Computed values

According to r2SCAN+rVV10, the reaction N-H* + MgCp2 → N-Mg(C5H5)* + CpH (first ligand exchange) on (NH<sub>2</sub> + H)/Si(100)-(2×1) at one pair per dimer with all NH<sub>2</sub> along the same edge of the row (1.18 nm² cell) (remark: a ligand has slipped in that state) has a ZPE correction to the pre-reaction adsorption energy of 0.01 eV.